First-principles data

We ran rev-vdW-DF2 on the loss of one F atom from adsorbed CF$_2$C(O)CHC(CF$_3$)O to the Cu(111) surface, leaving CF$_2$C(O)CHC(CF$_2$)O* and F* and found that its transition-state C–F bond length for the bond being broken is 1.96 Å, its magnitude of the TS imaginary frequency with the slab atoms held fixed is 336 cm-1, its q$_{ads}$(TS), net Bader charge is -1.45 e and its ZPE correction to E$_a$,fwd is -0.07 eV.
We ran rev-vdW-DF2 on dissociation of adsorbed CF into C* and F* on Rh(211) and found that its transition-state C–F bond length for the bond being broken is 1.89 Å, its magnitude of the TS imaginary frequency with the slab atoms held fixed is 306 cm-1, its q$_{ads}$(TS), net Bader charge is -0.81 e and its ZPE correction to E$_a$,fwd is -0.07 eV.